Calculated properties

the reaction AlH(CH3)* → AlH* + CH3* on Al/Ni-terminated NiAl(110) by rev-vdW-DF2 (remark: this method puts whole depositions too far uphill) -> reaction energy for separately adsorbed reactants and products 0.83 eV
Al(CH₃)₂F(a) → Al(CH₃)₂(a) + F(a) on the Mo(321) facet by rev-vdW-DF2 (remark: this method puts whole depositions too far uphill) -> reaction energy for separately adsorbed reactants and products -0.28 eV
Hf(NH₂)Cl₄(ads) → Hf(NH)Cl₄(ads) + H(ads) on HfN(100) with mixed Hf/N termination by RPBE//rev-vdW-DF2 (remark: this method puts whole depositions too far uphill; the program warned about an electronic state) -> reaction energy for separately adsorbed reactants and products -0.34 eV
the reaction Ti(CH3CH(CH3)O)2* + H* → Ti(CH3CH(CH3)O)* + CH3CH(CH3)OH* on Al-terminated γ-TiAl(110) by rev-vdW-DF2 (remark: this method puts whole depositions too far uphill) -> reaction energy for separately adsorbed reactants and products 2.01 eV
reaction AlH(N(CH3)2)* → AlH* + N(CH3)2* on Al-terminated θ-CuAl2(001) by optB88-vdW//rev-vdW-DF2 (remark: this method puts whole depositions too far uphill) -> reaction energy for separately adsorbed reactants and products 0.51 eV
reaction SiN(C(CH3)(NCH3))(CH3)* → Me-amd* + Si* on Sc/Si-terminated ScSi(010) (axes c < a < b), Me-amd: N,N'-dimethylacetamidinate by r2SCAN+rVV10//rev-vdW-DF2 (remark: not checked against measurements; the program warned about an electronic state) -> reaction energy for separately adsorbed reactants and products -1.27 eV
the reaction cyclo[C(CH)CHCHCHCH]* → cyclo[C(C)CHCHCHCH]* + H* on Ir(211) by r2SCAN+rVV10//rev-vdW-DF2 (remark: not checked against measurements) -> reaction energy for separately adsorbed reactants and products -0.62 eV
a-Ta₂O₅ with an OH site density of 4.7 sites/nm², reaction [C4H9O3P]H* + Hf(NMe2)4 → [C4H9O3P]Hf(NMe2)3* + HNMe2 (Hf(NMe2)4 = tetrakis(dimethylamido)hafnium) at a full inhibitor layer of butylphosphonic acid (bound by BuPO3H2 + OH* → PC4H10O3* + H2O; 4.7 per nm²), 1.27 nm² of surface per supercell by ωB97M-V//r2SCAN+rVV10 (remark: not checked against measurements; one patch of a glass that a learned potential made; the separated products may be too high; the slab has a lower form) -> E(separated products) − E(separated reactants) -0.16 eV
the reaction C2H4* → CH2CH* + H* on Al-terminated Al3Ti(110) by rev-vdW-DF2 (remark: not checked against measurements) -> reaction energy for separately adsorbed reactants and products 0.11 eV
CH₃C(CH₂)(CH₃)N* dissociation to CH₃C(CH₂)CH₃* and N* on β-Mo₂N(001) (Mo/N termination) by optB88-vdW//rev-vdW-DF2 (remark: not checked against measurements) -> reaction energy for separately adsorbed reactants and products -0.38 eV
Co (0001), bare, reaction C4H9S* + H2O → BuSH + OH* at a full inhibitor layer of butanethiol (bound by BuSH → C4H9S* + ½ H2; 6.1 per nm²), 1.47 nm² of surface per supercell by RPBE//r2SCAN+rVV10 (remark: r2SCAN+rVV10 missed its lab check on layers' densities and losses) -> energy of the adsorbed products relative to the separated reactants 2.16 eV, E(separated products) − E(separated reactants) 0.76 eV, desorption energy of the gaseous by-product -1.40 eV
bare W(110), reaction HfCl4 → HfCl3* + Cl* at a full inhibitor layer of benzaldehyde (bound by benzaldehyde → C7H5O* + ½ H2; 2.0 per nm²), 1.48 nm² cell by rev-vdW-DF2//r2SCAN+rVV10 (remark: not checked against measurements; the inhibitors move aside, over an unknown barrier) -> energy of the adsorbed products relative to the separated reactants -1.31 eV
Cu (111), bare, reaction C4H9S* + NH3 → BuSH + NH2* at a full inhibitor layer of butanethiol (bound by BuSH → C4H9S* + ½ H2; 6.1 per nm²), 1.48 nm² of surface per supercell by RPBE//r2SCAN+rVV10 (remark: r2SCAN+rVV10 missed its lab check on layers' densities and losses) -> energy of the adsorbed products relative to the separated reactants 2.57 eV, E(separated products) − E(separated reactants) 1.07 eV, desorption energy of the gaseous by-product -1.50 eV
densified form of amorphous SiO₂, reaction Si-O + HF → Si-F + H-O of one molecule with one Si-O bond, attack on the Si of an SiO4 unit at one 1.65 Å bond chosen for a low saddle point, leaving O shared by 2 Si with a bridging angle of 124° by r2SCAN+rVV10 (remark: this method missed its lab check on reaction energies; the glass is a bond-switching model) -> reaction energy relative to the gas-phase molecule and the pristine glass (negative = exothermic) -1.09 eV
reaction of adsorbed cyclo[C(CC)CHCHC(CH₂)CHCH] with adsorbed O to adsorbed cyclo[C(CC)CHCHC(CH)CHCH] and OH on Ru(0001) by rev-vdW-DF2 (remark: not checked against measurements) -> reaction energy for separately adsorbed reactants and products 0.73 eV
the reaction cyclo[CH(SiCl3)CHCHCHCH]* → (Cp)* + SiCl3* on Si-terminated CoSi2(111) by RPBE//rev-vdW-DF2 (remark: not checked against measurements) -> reaction energy for separately adsorbed reactants and products -0.25 eV